DFT results

[RPBE] oxygen grain boundary diffusion in fcc rhodium at the Σ9 (114)[1-10] symmetric tilt GB (remark: the same calculation in r2SCAN missed its lab check): ΔE_sub of O relative to the most stable O state there = 0.69 eV, energy of the O interstitial relative to the lowest-energy O configuration there = 0.00 eV
[r2SCAN] O diffusion in bulk Cu (remark: this method missed its lab check): ΔE_sub of O relative to the most stable O state there = 0.28 eV, energy of the O interstitial relative to the lowest-energy O configuration there = 0.00 eV
[r2SCAN] diffusion of O along the (11-22)[1-100] symmetric tilt GB in hcp Ru (remark: this method missed its lab check): ΔE_sub of O relative to the most stable O state there = 0.45 eV, energy of the O interstitial relative to the lowest-energy O configuration there = 0.00 eV
[PBEsol] O diffusion along the Σ3(112)[1-10] symmetric tilt GB in fcc Al (remark: the same calculation in r2SCAN missed its lab check): ΔE_sub of O relative to the most stable O state there = 0.59 eV, energy of the O interstitial relative to the lowest-energy O configuration there = 0.00 eV
[RPBE] O diffusion along the coincidence interface of Rh(111) with Al-terminated α-Al2O3(0001), matched at 3:1 surface cells, rotated by 30°, Al2O3 strained by -2.2% and -2.2% (remark: the same calculation in r2SCAN missed its lab check; an idealized interface; the cell's two interfaces act on each other across the thin layer): ΔE_sub of O relative to the most stable O state there = 0.15 eV, energy of the O interstitial relative to the lowest-energy O configuration there = 0.00 eV
[PBEsol] O diffusion along the coincidence interface of Rh(111) with O-terminated α-quartz SiO2(0001), matched at 13:4 surface cells, rotated by 13.9°, SiO2 strained by -1.5% and -1.5% (remark: the same calculation in r2SCAN missed its lab check; an idealized interface): ΔE_sub of O relative to the most stable O state there = 0.19 eV, energy of the O interstitial relative to the lowest-energy O configuration there = 0.00 eV
[PBEsol] O diffusion along the coincidence interface of Cu(111) with Ta-terminated WC-type TaN(0001), matched at 4:3 surface cells, rotated by 30°, TaN strained by -0.6% and -0.6% (remark: the same calculation in r2SCAN missed its lab check; an idealized interface): ΔE_sub of O relative to the most stable O state there = 0.00 eV, energy of the O interstitial relative to the lowest-energy O configuration there = 0.04 eV
[PBEsol] O diffusion along the coincidence interface of Mo(110) with Ta-terminated WC-type TaN(0001), matched at 15:14 surface cells, rotated by 0.4°, TaN strained by 1.4% and -0.7% (remark: the same calculation in r2SCAN missed its lab check; an idealized interface): ΔE_sub of O relative to the most stable O state there = 1.51 eV, energy of the O interstitial relative to the lowest-energy O configuration there = 0.00 eV
[PBEsol] O diffusion along the Cu(111)/Ti-terminated TiN(111) coincidence interface, matched at 4:3 surface cells, rotated by 30°, TiN strained by -2.4% and -2.4% (remark: the same calculation in r2SCAN missed its lab check; an idealized interface): ΔE_sub of O relative to the most stable O state there = 0.48 eV, energy of the O interstitial relative to the lowest-energy O configuration there = 0.00 eV